| Compound | Space group | Case | Theory | Calculated energy gap [eV] | measured |
|---|---|---|---|---|---|
| Cl4 Fe1 K1 | P21/c, no. 14 | (001) slab, thickness t = 14.6 Å | hybrid DFT (HSE06) | 3.62 | - |
| ordered GaAs0.25P0.25Sb0.5 | P-1, no. 2 | - | hybrid DFT (HSE06) | 0.00 | - |
| Cu1 Mg4 Rh3 | I4/mmm, no. 139 | - | DFT (r2SCAN) | 0.00 | - |
| C2 Ca1 F6 O6 S2 | R-3, no. 148 | 2D sheet, 2-layer | optB86b-vdW | 6.61 | - |
| Au1 Cs1 F6 | R-3, no. 148 | - | optB88-vdW | 2.31 | - |
| Cd2 Mg3 O6 Zn1 | Cm, no. 8 | - | DFT (PBEsol) | 1.15 | - |
| ScTeSe4 | C2/m | sheet, 1 layer | HSE06+D3(BJ) | 0.00 | - |
| Ti3In | Pm-3m | (111) surface, 11.9 Å film | HSE03 | 0.00 | - |
| Ba1 Cr1 O4 | I41/amd, no. 141 | - | GW (G0W0 from r2SCAN) | 5.29 | Ba1 Cr1 O4 (Pnma): band gap = 2.63 eV |
| Ag1 Ir2 Mg6 | P-3m1, no. 164 | - | r2SCAN-L | 0.00 | - |
| F1 H1 Sr1 | P4/nmm, no. 129 | (100) slab, thickness t = 14.3 Å | DFT (r2SCAN) | 3.51 | - |
| Co3 Fe1 Pd3 | Imm2, no. 44 | (010) slab, thickness t = 8.9 Å | hybrid DFT (HSE06) | 0.00 | - |
| As1 Au1 Sr1 | P-6m2, no. 187 | (11-20) slab, thickness t = 11.0 Å | hybrid DFT (HSE06) | 0.00 | - |
| La3Bi2Te | Immm | (010) surface, 9.8 Å film | optPBE-vdW | 0.00 | - |
| Pt1 S6 Sn2 | C2/m, no. 12 | - | r2SCAN+D3(BJ) | 1.54 | - |
| ullmannite-type IrBiS | - | - | evGW0@PBEsol | 1.38 | - |
| Ir4Ni | R-3m | (10-11) surface, 4.6 Å film | hybrid DFT (HSE06) | 0.00 | - |
| Au1 P1 Sr1 | P213, no. 198 | (001) slab, thickness t = 9.8 Å | HSEsol | 0.60 | - |
| LiI | Fm-3m | (110) surface, 6.3 Å film | evGW0@r2SCAN | 6.17 | bulk LiI (NaCl structure, Fm-3m): band gap = 6.1 eV |
| Ba1 Sn5 Te6 | C2/m, no. 12 | (010) slab, thickness t = 6.8 Å | hybrid DFT (HSE06) | 0.00 | - |
| Ni1 O2 | P63mc, no. 186 | - | HSEsol | 2.60 | - |
| ordered Sr0.5Ca0.5Ga | Amm2, no. 38 | - | vdW-DF3-opt1 | 0.00 | - |
| Ca2 Cd1 Sb2 | Pnma, no. 62 | - | DFT (r2SCAN) | 0.74 | - |
| Y2Pt2Sn | P4/mbm | (100) surface, 11.4 Å film | DFT (r2SCAN) | 0.00 | - |